First-principles data

When a surface C atom (bonded to 3 Si, and to O of the adsorbate; 0.5 Å below the adsorbate-free surface's top heavy atom) beside adsorbed atomic O on Si-terminated (0001) surface of 4H-SiC with one hydrogen atom adsorbed on each terminal Si (surface coverage 1.02 nm⁻²) is calculated with r2SCAN+rVV10 (remark: at best metastable, as a reacted form is lower; a bond of the surface opens), the distance from C to its nearest bonded Si neighbour is 1.86 Å, the maximum C–Si bond length is 1.96 Å and the distance from surface C to the bonded O atom of the adsorbate is 1.48 Å.